Calculated properties

1. LaScF₆ [P-3m1]: PBE D_calc 4.054 g cm⁻³, mean nearest-neighbor separation 2.231 Å, a-axis lattice constant 4.021 Å, c-axis lattice parameter 8.713 Å, average La-site bond length (8 nearest neighbors) 2.391 Å
2. Ce₃Tl [Pm-3m], +2% biaxial strain in the (001) plane: PBEsol D_calc 9.771 g cm⁻³, mean nearest-neighbor separation 3.326 Å, minimum first-shell coordination distance d_min of Tl 3.326 Å, first-shell Tl bond distance (max.) 3.397 Å, out-of-plane strain normal to (001) -2.325 %
3. Al2Co [P-3m1]: PBEsol D_calc 4.908 g cm⁻³, mean nearest-neighbor separation 2.450 Å, a-axis lattice constant 4.035 Å, c-axis lattice parameter 2.709 Å, average Co-site bond length (14 nearest neighbors) 2.739 Å
4. Hg₂PCl [P3m1]: PBE+D3(BJ) D_calc 6.829 g cm⁻³, mean nearest-neighbor separation 2.555 Å, a-axis lattice constant 4.305 Å, c-axis lattice parameter 7.084 Å, mean distance between the Hg site and its first-shell neighbors 2.634 Å
5. Mg₂SnCdS₄ [P4/mmm]: PBEsol D_calc 4.275 g cm⁻³, mean nearest-neighbor separation 2.639 Å, a-axis lattice constant 3.838 Å, c-axis lattice parameter 10.76 Å, average S-site bond length (6 nearest neighbors) 2.706 Å
6. ordered InP₀.₅As₀.₅ [Pmm2]: PBEsol D_calc 5.203 g cm⁻³, mean nearest-neighbor separation 2.576 Å
7. Gd₂O₂S [I4/mmm]: PBEsol D_calc 7.454 g cm⁻³, mean nearest-neighbor separation 2.423 Å, a-axis lattice constant 3.765 Å, c-axis lattice parameter 11.90 Å, average S-site bond length (22 nearest neighbors) 3.509 Å [expt.: Gd2O2S (P-3m1): density 7.34 g/cm³]
8. ScSr2BiO6 [Imm2]: PBE D_calc 6.056 g cm⁻³, mean nearest-neighbor separation 2.229 Å, a-axis lattice constant 5.881 Å, lattice parameter b 8.319 Å, c-axis lattice parameter 5.886 Å, average Sr-site bond length (3 nearest neighbors) 2.883 Å